{"formula": "BaPbNCl", "sg": "Pmm2", "case": "at a pressure of 6 GPa", "xc": "HSE06", "D(E) averaged from about 0.2 eV below to about 0.2 eV above EF [states/eV per atom]": 0.171, "mean Fermi speed [10⁵ m/s]": 4.069}